Within ωB97M-V/C-PCM//B3LYP-D4, aqueous-phase scission of the cadmium–selenium bond in Cd(OH)(H2O)2-SeH (a molecular model for CdSe) by HF (3 further explicit waters, etchant at 1 mol/L, a path on which the metal first binds the new group) (remark: this method missed its lab check; the metal has fewer neighbors than in many solids, so may react far more easily than its film; the metal may hold too few waters; ωB97M-V's barriers on metals are below measured ones) is found to have a Gibbs energy barrier at 25 °C (largest rise from the reactants or any minimum reached first) of 64.4 kJ/mol and a log10 of the Eyring rate per bond in s⁻¹ (25 °C, 1 mol/L of etchant) of 1.5.
the gas-phase dissociative ionization e⁻ + InCl2(SMe) → InCl2 + SMe⁺ (rearranged) + 2 e⁻ was studied in CCSD(T)//ωB97X-D3(BJ) (remark: not checked against measurements), where its thermochemical threshold energy at 0 K equals 10.71 eV.
An H atom (of a hydroxyl; nearest O at 0.986 and 1.77 Å; its O has Ga at 1.86 Å (which has 4 O), Zn at 2.02 Å (4 O)) at interstitial H (charge +1; as a hydroxyl; nearest metals Ga at 2.3 Å, Ga at 2.3 Å, Zn at 2.4 Å, Ga at 2.7 Å and Zn at 3.0 Å) in amorphous Ga-Zn mixed oxide with a molar Ga-to-Zn ratio of 1:1 was studied in HSE06 on r2SCAN geometries (remark: such values missed their lab check, which had only other elements; a learned potential made the glass; includes a lasting rearrangement of the glass), where its quadrupole coupling C_Q of ²H equals 0.224 MHz and its field-gradient asymmetry η equals 0.11.
An O atom (bonded to 3 In; 2.54 Å from the defect) at interstitial H (charge -1; as H on metal; nearest metals In at 1.9 Å, In at 2.2 Å, In at 2.7 Å, In at 2.8 Å and Ga at 2.9 Å) in amorphous In-Ga-Zn-O (In:Ga:Zn = 3:2:1) was studied in LAK on r2SCAN geometries (remark: such values missed their lab check; a learned potential made the glass; usually not the lowest form at this charge), where its quadrupole coupling C_Q of ¹⁷O equals 3.94 MHz.
the surface reaction Mo(CH2CHCHCH2)3_ads → Mo(CH2CHCHCH2)2_ads + CH2CHCHCH2_ads over Mo(110) was studied in harmonic transition-state theory on optB88-vdW//rev-vdW-DF2 (remark: the same calculation in rev-vdW-DF2 missed its lab check on barriers; the barrier may be far too high, as the path may not begin at the reactant's lowest pose; no saddle, as the path falls straight to the products), where its log10 of the forward rate constant in s⁻¹ (200 °C) equals -0.7, its log10 of the forward rate constant in s⁻¹ (300 °C) equals 1.6 and its log10 of the forward rate constant in s⁻¹ (400 °C) equals 3.2.
Within r2SCAN + one-dimensional multiphonon theory with HSE06 coupling, an O vacancy defect (v_O) in zircon-type ZrSiO4 (net spin 0 μB at charge +2 and 1 μB at charge +1) (remark: one charge is never the lowest (negative U); one vibration describes it poorly; other routes probably dominate; such values missed their lab check badly, and real capture can be far faster) is found to have a direct multiphonon capture cross-section at 300 K (hole capture at charge +1) of 4.1e-21 cm².
Within r2SCAN+rVV10 on r2SCAN geometries, an extra Ge atom in phosphosilicate glass with one P to eight Si (Fermi level at mid-gap) (remark: not checked against measurements; the glass is a bond-switching model; no lower charge was tried) is found to have a most stable charge state of 0.00 e.
Within DD-PBE0 on HSE06 geometries, a Sc–C defect pair (Sc_Hf–C_O) in monoclinic HfO2 (charge +1, spin 1, on the O site with 3 Hf at a mean 2.08 Å, about C1 symmetry, nucleus: Hf with 7 O at 2.03 to 2.32 Å, 3.16 Å from the atom with the most spin) (remark: the ground state is unsure; the isotropic part lacks core polarization) is found to have an isotropic ¹⁷⁷Hf hyperfine coupling a of 17.2 MHz and an axial ¹⁷⁷Hf hyperfine coupling b (A∥ = a + 2b) of 1.20 MHz.
SiHCl3 adsorbed on Ru/Si-terminated CsCl-type RuSi(110) precovered with 2.1 tmm per nm² (0.97 nm² cell, tmm: trimethylenemethane) was studied in optB88-vdW//rev-vdW-DF2 (remark: the same calculation in rev-vdW-DF2 missed its lab check on clean surfaces; it may split as it lands), where its adsorption energy (negative if bound) equals -0.61 eV.
The etch step *WCl2 + *Cl → WCl3(g) (the W is an adatom, and takes Cl from the terrace) on W(110) whose terrace holds 0.9 Cl atoms per nm² (1.13 nm² cell) was studied in RPBE//r2SCAN+rVV10 (remark: not checked against measurements; the open-shell product is less sure), where its reaction energy (to the separated products) equals 4.82 eV and its desorption energy of the gaseous product equals 4.19 eV.
Within PBEsol ΔSCF on r2SCAN+rVV10 geometries, a surface Si atom (bonded to 4 Ni and Si, and to N of the adsorbate; level with the adsorbate-free surface's top heavy atom) beside intact adsorbed MeNH2 on bare NiSi(010), in the setting Pnma, whose b is the shortest axis (coverage 0.89 per nm²) (remark: its lab check passed, but had no case like this; the thin slab distorts; the surface is metastable, as it has a lower form) is found to have a core-level Si 2p3/2 binding energy (from the Fermi level, calibrated to one measured line) of 99.99 eV and a core-level Si 2p3/2 binding-energy shift (relative to the substrate's own line) of 0.23 eV.
An O atom (bonded to 4 In at 2.10 to 2.46 Å) in a-In2O3 (defect-free, quenched sample 7) was studied in r²SCAN (remark: such values missed their lab check; a learned potential made the glass), where its quadrupole coupling C_Q of ¹⁷O equals -2.72 MHz and its field-gradient asymmetry η equals 0.85.
Within r2SCAN ΔSCF on r2SCAN+rVV10 geometries, an F atom (bonded to C; one of 2 alike) of intact adsorbed CHF3 on bare monoclinic-phase ZrO2 (-111) substrate (coverage 0.75 per nm²) (remark: its lab check passed, but had no case like this) is found to have a core-level F 1s binding energy (from the vacuum level of the adsorbate-free surface, calibrated to one measured line) of 694.09 eV.
Within PBEsol, the band of the C-C stretch of CH3 bonded to C (mixed with the skeletal bend at SiH2 bonded to N and O; bend of OH bonded to Ga and In; the 4th highest in wavenumber of 4 such; one mode per cell) at the reacting site before the step O-SiH2(NHtBu)* + H2O → O-SiH2(OH)* + tBuNH2 (earlier: SiH2(NHtBu)2 binds at O-H and loses NHtBu as tBuNH2) on a-InGaZnO4 with 6.9 surface OH sites per nm² (1.2 nm² cell) (remark: not checked against measurements; one small patch, and a learned potential made the glass; rough, from few k-points) is found to have an infrared intensity (per cell, summed over both in-plane directions) of 9.0 km/mol.
Within PBE0-D3(BJ) on r2SCAN+rVV10 geometries, one Ar atom in Ga2O3 (amorphous) (at one cell's lowest site, centred 1.49 Å from the nearest atom of the undisturbed glass, closest contact Ar to O 2.67 Å) (remark: not checked against measurements; a learned potential made the glass; bonds of the glass change) is found to have a solution energy (from the free gas, negative if bound) of 1.64 eV.
A Ga atom (bonded to 4 O at 1.80 to 1.89 Å) in amorphous Ga-Zn mixed oxide with a molar Ga-to-Zn ratio of 2:1 (defect-free, quenched sample 4) was studied in HSE06 on r2SCAN geometries (remark: such values missed their lab check; a learned potential made the glass; the sign means little, as η is near 1), where its quadrupole coupling C_Q of ⁷¹Ga equals -13.7 MHz.
Within LAK on r2SCAN geometries, an O atom (bonded to 1 In, 1 Ga and 1 Zn; to 2 In, 1 Ga and 1 Zn without the defect; 2.54 Å from the defect) at an O vacancy with one H 4.0 Å away (charge -1; as H on metal; the missing O was bonded to 4 In; the metals nearest to the vacant site are In at 1.7 Å, In at 1.9 Å, In at 2.0 Å, Zn at 3.7 Å and Ga at 3.8 Å) in amorphous In-Ga-Zn-O (In:Ga:Zn = 4:1:1) (remark: such values missed their lab check; a learned potential made the glass; metals trap two of the electrons, and in HSE06 such forms are almost never as stable as charge +1) is found to have a quadrupole coupling C_Q of ¹⁷O of 4.52 MHz.
An O atom (neighbours Ga at 1.83 Å (which has 4 O), In at 2.07 Å (6 O), In at 2.17 Å (4 O), In at 2.37 Å (6 O); 3.84 Å from the defect) at an O vacancy holding one H (charge -1; as H on metal; the missing O was bonded to 2 In and 2 Zn; nearest metals Zn at 1.7 Å, Zn at 2.0 Å, In at 2.3 Å, In at 2.4 Å and Ga at 3.5 Å) in amorphous In-Ga-Zn-O (In:Ga:Zn = 5:1:3) was studied in LAK ΔSCF on r2SCAN geometries (remark: not checked against measurements; a learned potential made the glass; it may ionize in a larger cell; metals trap two of the electrons, and in HSE06 such forms are almost never as stable as charge +1; without the cell's charged background, about 0.2 eV higher per unit of positive charge), where its core-level O 1s binding-energy shift (relative to its element's mean in the defect-free film) equals 0.00 eV.
Within a collision-limit estimate on ωB97M-V//PBE0-D3(BJ), the gas-phase reaction [Li(OMe)]2 → 2 Li(OMe) (remark: not checked against measurements) is found to have a log10 of an upper bound on the high-pressure rate constant in s⁻¹ (400 °C) of -1.3.
Within r2SCAN on HSE06 geometries, a Ga–Ga defect pair (Ga_Mg–Ga_Mg) in MgO (charge +1, spin 1/2, about C2v symmetry, nucleus: O with 1 Ga at 2.03 Å and 5 Mg at 2.12 to 2.20 Å, 3.67 Å from the atom with the most spin, mean of 2 alike) (remark: this charge is never the stable one; in a test radical the isotropic part was over 25% off the all-electron value) is found to have an isotropic ¹⁷O hyperfine coupling a of -11.2 MHz and an axial ¹⁷O hyperfine coupling b (A∥ = a + 2b) of -0.34 MHz.
Within r²SCAN, vacancy-mediated migration of Ge in MoP (space group No. 187) (on P's site, paired with a vacancy of P, rich limits set by the pure elements or spontaneous vacancies, ignoring other compounds) (remark: this method missed its lab check; diffusion in real samples may be far faster) is found to have an activation energy of diffusion with equilibrium vacancies (Mo-rich) of 3.71 eV and an activation energy of diffusion with equilibrium vacancies (P-rich) of 5.13 eV.
Within RPBE//rev-vdW-DF2, the decomposition of surface-bound Ir(CH3C(O)CHC(CH2)O)(acac) to adsorbed iridium mono(acetylacetonate) and adsorbed CH3C(O)CHC(CH2)O on the iridium (100) surface (acac: acetylacetonate) (remark: this method puts whole depositions too far uphill) is found to have a reaction energy (each species adsorbed separately) of -0.10 eV.
Interstitial Rh in Ni2Si (space group Pnma) was studied in RPBE on r2SCAN geometries (remark: not checked against measurements; it pushes an atom of Ni off its site), where its solution energy (against bulk Rh) equals 2.29 eV.
Within r2SCAN+rVV10, a (0001) slab of GaN in the wurtzite structure between the SrO faces of shorted SrVO3(001) electrodes (8 cation planes thick, cubic perovskite SrVO3 strained to fit the film, abrupt single-domain model) (remark: not checked against measurements) is found to have a mean out-of-plane polar cation-anion offset in the bulk of 0.64 Å.